First-principles data

We ran BEEF-vdW on NaCl-type calcium selenide and found that its cell volume per atom is 27.1 Å^3/atom. When LaTlS<sub>2</sub> (R-3m, No. 166) is calculated with vdW-DF3-opt1, the effective mass of electrons is 1.47 m0. When KGaSSe (C2/m, No. 12) is calculated with DFT-LDA, the effective mass of electrons is 0.20 m0. We ran DFT (PBEsol) on BaSrCa<sub>2</sub>P<sub>2</sub>O (I4mm, No. 107) ([001] axis strained by +1%, remaining dimensions unchanged) and found that its energy relative to the unstrained structure is 0.689 meV/atom and its applied uniaxial stress (σ > 0 for tension) is 0.904 GPa. When NbTi<sub>2</sub>SiC<sub>4</sub> (P3m1, No. 156) is calculated with DFT (PBEsol), the cell volume per atom is 12.4 Å^3/atom. When TaWMo<sub>4</sub> (Cmmm, No. 65) (under biaxial strain of -3% in the (010) plane) is calculated with DFT (PBEsol), the calculated bandgap energy is 0.00 eV. When Fe<sub>3</sub>Cu<sub>3</sub>Sb<sub>2</sub>As (P-6, No. 174) is calculated with PET-OMat-S (machine-learned potential) (remark: not the ground state), the E<sub>form</sub> is 0.27 eV atom⁻¹. When Sr<sub>2</sub>Ni<sub>2</sub>Ru<sub>2</sub>Si<sub>3</sub>Ge (C2, No. 5) (under biaxial strain of +1.5% in the (001) plane) is calculated with PET-OMat-S (machine-learned potential) (remark: without LO-TO splitting), the highest Γ-point phonon frequency is 400 cm⁻¹.